DFT (r2SCAN) run on WAl5 (P6322), (0001) surface, ending in 3 Al over WAl2 finished: WF = 4.3 eV
r2SCAN+rVV10 run on Cd5Te4S(01-120) slab (R3m), terminated by Cd5Te4S over Cd5Te4S, from the bulk band edges finished: electron affinity χ = 4.7 eV
r2SCAN+rVV10 with HSE06 band edges run on gamma-Sr2GeSe4, substitutional Sb impurity at the Ge site (SbGe) finished: unpaired electron count at charge +1 = 0.00, unpaired electron count at charge 0 = 1, unpaired electron count at charge -1 = 0.00
DFT (r2SCAN) run on bismuth oxysulfide (Pnnm), O/S site exchange, charge: 0 finished: energy cost of swapping two nearby atoms = 2.59 eV
hybrid DFT (HSE06) run on α-alumina, Ca–N defect pair (CaAl–NO) finished: spin magnetic moment in the 0 charge state = 0 μB, spin magnetic moment in the -1 charge state = 1 μB, spin magnetic moment in the -2 charge state = 0 μB
r2SCAN with HSE06 band edges run on ZnSnP14 (Pnma), substitutional Si impurity at the P site (SiP), site 8d at 0.02 0.58 0.85, in the growth that favours it most finished: defect formation energy with EF halfway between the VBM and CBM = 1.07 eV
r2SCAN with HSE06 band edges run on NdBi2O4Br (P4/mmm), substitutional Sn impurity at the Bi site (SnBi) finished: emission FWHM at 300 K for hole capture in charge state -1 = 0.53 eV
r2SCAN with HSE06 band edges run on Ba5Pt2O9 (P321), substitutional Y impurity at the Ba site (YBa), site 2d at 1/3 2/3 0.25 finished: emission FWHM at 300 K for hole capture in charge state 0 = 0.66 eV